Sn on Si's site next to interstitial H in α-quartz SiO2 (P3221) (net spin 0 μB at charge +1 and 1 μB at charge 0) was studied in DD-r2SCAN (remark: such values missed their lab check), where its relaxation energy (charge +1, from the geometry of charge 0) equals 2.38 eV and its relaxation energy (charge 0, from the geometry of charge +1) equals 2.23 eV. An arsenic-for-aluminum substitution in 2H-aluminum nitride (overall spin moment 0 μB when the defect charge is +2, 1 μB when it is +1) was studied in HISS (remark: one charge is never the lowest (negative U); such values missed their lab check), where its relaxation energy (charge +2, from the geometry of charge +1) equals 2.00 eV, its Huang Rhys factor (charge +2, from the geometry of charge +1) equals 24, its effective phonon energy (charge +2, along the +2/+1 configuration coordinate) equals 82 meV, its relaxation energy (charge +1, from the geometry of charge +2) equals 1.47 eV, its Huang Rhys factor (charge +1, from the geometry of charge +2) equals 25 and its effective phonon energy (charge +1, along the +2/+1 configuration coordinate) equals 55 meV. Within HISS, a lithium-for-zinc substitution complexed with a tin-for-indium substitution in IGZO (InGaZnO4) (No. 10) (cation-ordered model, 6-fold O-coordinated In site, mean neighbour distance 2.19 Å, spin moment 1 μB at charge +1 and 0 μB at charge 0, higher-energy local minimum at charge +1) (remark: the pair isn't bound at some charges; from an extrapolated curve; such values missed their lab check) is found to have a relaxation energy (charge +1, from the geometry of charge 0) of 1.18 eV and a Huang Rhys factor (charge +1, from the geometry of charge 0) of 34. Mg on Cu's site in Cu2O (Pn-3m) (net spin 1 μB at charge 0 and 0 μB at charge -1, in a metastable form at charge -1) was studied in HSE06 (remark: it has rearranged away from the named sites; one charge would lose its carrier to a band; such values missed their lab check), where its relaxation energy (charge 0, from the geometry of charge -1) equals 0.09 eV, its Huang Rhys factor (charge 0, from the geometry of charge -1) equals 5.6, its effective phonon energy (charge 0, along the 0/-1 configuration coordinate) equals 10 meV, its relaxation energy (charge -1, from the geometry of charge 0) equals 0.06 eV, its Huang Rhys factor (charge -1, from the geometry of charge 0) equals 4.1 and its effective phonon energy (charge -1, along the 0/-1 configuration coordinate) equals 8 meV. Within DD-r2SCAN, S on C's site next to interstitial C in 4H-SiC (P63mc) (on the hexagonal site of C, net spin 0 μB at charge 0 and 1 μB at charge -1) (remark: it has rearranged away from the named sites; such values missed their lab check) is found to have a relaxation energy (charge 0, from the geometry of charge -1) of 0.55 eV, a Huang Rhys factor (charge 0, from the geometry of charge -1) of 9.0, an effective phonon energy (charge 0, along the 0/-1 configuration coordinate) of 55 meV, an effective phonon energy (charge -1, along the 0/-1 configuration coordinate) of 55 meV and an emission width at 0 K (hole capture at charge -1) of 0.44 eV. A molybdenum-for-titanium substitution in antiferrodistortive strontium titanium oxide (overall spin moment 2 μB when the defect charge is 0, 3 μB when it is -1) was studied in HISS (remark: depends on the cell's size; may include a distortion of the host itself; such values missed their lab check), where its relaxation energy (charge 0, from the geometry of charge -1) equals 0.95 eV, its Huang Rhys factor (charge 0, from the geometry of charge -1) equals 20, its effective phonon energy (charge 0, along the 0/-1 configuration coordinate) equals 39 meV, its relaxation energy (charge -1, from the geometry of charge 0) equals 0.90 eV, its Huang Rhys factor (charge -1, from the geometry of charge 0) equals 18 and its effective phonon energy (charge -1, along the 0/-1 configuration coordinate) equals 39 meV. Nitrogen at a substitutional site complexed with a nickel interstitial in diamond cubic silicon (overall spin moment 1 μB when the defect charge is 0, 0 μB when it is -1) was studied in HSE06 (remark: such values missed their lab check), where its relaxation energy (charge 0, from the geometry of charge -1) equals 0.13 eV, its Huang Rhys factor (charge 0, from the geometry of charge -1) equals 6.3, its effective phonon energy (charge 0, along the 0/-1 configuration coordinate) equals 20 meV, its relaxation energy (charge -1, from the geometry of charge 0) equals 0.14 eV, its Huang Rhys factor (charge -1, from the geometry of charge 0) equals 6.7 and its effective phonon energy (charge -1, along the 0/-1 configuration coordinate) equals 21 meV. A vacancy of Hf next to a vacancy of O in monoclinic HfO2 (P21/c) (on the O site with 3 Hf neighbours at a mean 2.08 Å, net spin 2 μB at charge +2 and 1 μB at charge +1) was studied in HSE06 (remark: from an extrapolated curve; such values missed their lab check), where its relaxation energy (charge +2, from the geometry of charge +1) equals 1.17 eV and its Huang Rhys factor (charge +2, from the geometry of charge +1) equals 35. Si on Al's site next to interstitial H in α-Al2O3 (R-3c) (net spin 0 μB at charge 0 and 1 μB at charge -1) was studied in r2SCAN (remark: such values missed their lab check), where its relaxation energy (charge 0, from the geometry of charge -1) equals 1.71 eV, its Huang Rhys factor (charge 0, from the geometry of charge -1) equals 23, its effective phonon energy (charge 0, along the 0/-1 configuration coordinate) equals 67 meV, its effective phonon energy (charge -1, along the 0/-1 configuration coordinate) equals 66 meV and its emission width at 0 K (hole capture at charge -1) equals 0.81 eV. A potassium-for-gallium substitution in monoclinic gallia (4-fold O-coordinated Ga site, mean distance 1.84 Å, total magnetic moment 4 μB for q = +2 and 3 μB for q = +1, metastable configuration for q = +1) was studied in HISS (remark: the same atoms are lower as another defect; the spin is unsure; such values missed their lab check), where its relaxation energy (charge +2, from the geometry of charge +1) equals 1.32 eV, its Huang Rhys factor (charge +2, from the geometry of charge +1) equals 34, its effective phonon energy (charge +2, along the +2/+1 configuration coordinate) equals 33 meV, its relaxation energy (charge +1, from the geometry of charge +2) equals 1.41 eV, its Huang Rhys factor (charge +1, from the geometry of charge +2) equals 35 and its effective phonon energy (charge +1, along the +2/+1 configuration coordinate) equals 36 meV. Within HSE06, a beryllium-for-gallium substitution complexed with a calcium-for-gallium substitution in wurtzite gallium(III) nitride (No. 186) (overall spin moment 1 μB when the defect charge is -1, 0 μB when it is -2) (remark: the pair isn't bound at some charges; such values missed their lab check) is found to have a relaxation energy (charge -1, from the geometry of charge -2) of 0.63 eV, a Huang Rhys factor (charge -1, from the geometry of charge -2) of 14, an effective phonon energy (charge -1, along the -1/-2 configuration coordinate) of 38 meV, a relaxation energy (charge -2, from the geometry of charge -1) of 0.68 eV, a Huang Rhys factor (charge -2, from the geometry of charge -1) of 15 and an effective phonon energy (charge -2, along the -1/-2 configuration coordinate) of 40 meV. Within HISS, a sulfur-for-arsenic substitution complexed with a vacancy on the gallium sublattice in cubic gallium(III) arsenide (overall spin moment 2 μB when the defect charge is 0, 1 μB when it is -1) (remark: the spin is unsure; such values missed their lab check) is found to have a relaxation energy (charge 0, from the geometry of charge -1) of 0.24 eV, a Huang Rhys factor (charge 0, from the geometry of charge -1) of 19, an effective phonon energy (charge 0, along the 0/-1 configuration coordinate) of 12 meV, a relaxation energy (charge -1, from the geometry of charge 0) of 0.35 eV, a Huang Rhys factor (charge -1, from the geometry of charge 0) of 25 and an effective phonon energy (charge -1, along the 0/-1 configuration coordinate) of 13 meV.